Simulation summary

Within TM, the lanthanum indium copper oxide La3InCu4O8 (space group R-3m) (remark: doubtful: it includes the strain energy of another functional's geometry) is found to have a mixing energy relative to LaCuO2 and InCuO2 in the R-3m structure of 48.13 meV per atom.